According to DFT-PBEsol, a sheet of GeS (remark: doubtful: it relaxed to a cell whose proportions differ from the given one's by over 8%) has an electron affinity of 3.32 eV. At the PBE+D3 level, a sheet of BiSbN2F2 shows an electron affinity of 4.65 eV. According to HSE06+SOC, an ultrathin sheet of molybdenum disulphide has an electron affinity of 4.03 eV. At the DFT-PBE level, an ultrathin sheet of ordered ZrSe<sub>1.5</sub>S<sub>1.5</sub> (ε<sub>biax</sub> = +2% in plane) (remark: doubtful) shows an electron affinity of 4.63 eV. According to DFT-r2SCAN, an ultrathin sheet of GeSb<sub>2</sub>Se<sub>4</sub> (remark: doubtful) has an electron affinity of 5.53 eV. According to BLYP, a sheet of PtSSe (-1.5% biaxial strain in its plane) has an electron affinity of 4.12 eV. According to DFT-PBE, an ultrathin sheet of ScAsSe<sub>2</sub>Te (remark: doubtful) has an electron affinity of 4.22 eV. At the DFT-PBE level, an ultrathin sheet of tungsten ditelluride shows an electron affinity of 3.62 eV. According to DFT-r2SCAN, an ultrathin sheet of InGaSSe (+4.8% in-plane uniaxial strain perpendicular to the shortest lattice vector) (remark: doubtful) has an electron affinity of 4.81 eV. At the DFT-PBEsol level, an ultrathin sheet of GeBi<sub>2</sub>Te<sub>4</sub> shows an electron affinity of 4.23 eV. At the DFT (LDA) level, an ultrathin sheet of SnBiSbSe<sub>4</sub> (remark: doubtful) shows an electron affinity of 5.16 eV. According to PBEsol+D3(BJ), an ultrathin sheet of CaSn<sub>3</sub>O<sub>4</sub> (ε<sub>biax</sub> = +3% in plane) (remark: doubtful) has an electron affinity of 2.48 eV. At the DFT-PBE level, an ultrathin sheet of magnesium oxide shows an electron affinity of 1.99 eV. At the DFT (LDA) level, an ultrathin sheet of CrGaBr<sub>6</sub> shows an electron affinity of 5.13 eV. At the DFT-PBE level, a sheet of SnPtS4 (+2% biaxial strain in its plane) shows an electron affinity of 4.94 eV. At the DFT-HSE06 level, an ultrathin sheet of chromium(III) chloride (ε<sub>biax</sub> = +3% in plane) shows an electron affinity of 4.61 eV. According to DFT (LDA), an ultrathin sheet of ordered Hf<sub>0.5</sub>Zr<sub>0.5</sub>S<sub>2</sub> (+3.6% uniaxial strain along the shortest lattice vector) has an electron affinity of 5.47 eV. At the RPBE level, an ultrathin sheet of ordered MoS<sub>1.5</sub>Te<sub>0.5</sub> (remark: doubtful) shows an electron affinity of 3.56 eV. According to DFT-HSE06, a sheet of AlI3 (+2% biaxial strain in its plane) has an electron affinity of 3.55 eV. According to optB88-vdW, a sheet of GeBiSbSe4 (remark: doubtful) has an electron affinity of 5.96 eV. According to r²SCAN+SOC, an ultrathin sheet of gold(I) sulfate has an electron affinity of 3.87 eV. According to DFT-r2SCAN, an ultrathin sheet of SnPt<sub>2</sub>TeS<sub>2</sub>Se<sub>3</sub> (remark: doubtful) has an electron affinity of 4.77 eV. At the DFT-PBE level, an ultrathin sheet of platinum disulfide (ε<sub>biax</sub> = +2.4% in plane) shows an electron affinity of 4.69 eV. According to DFT-HSE06, a sheet of Bi2SeTe2 has an electron affinity of 4.54 eV.